Simulation summary

C34H28N4 (space group C2/m, No. 12)
functional: r2SCANh
calculated min. direct gap: 1.560 eV

wurtzite aluminium phosphide (space group P6_3mc, No. 186), -1.5% (0001) biaxial strain
functional: GFN1-xTB (tight binding)
elastic strain energy: 4.852 meV/atom
⟨σ_∥⟩ (tension positive): -2.487 GPa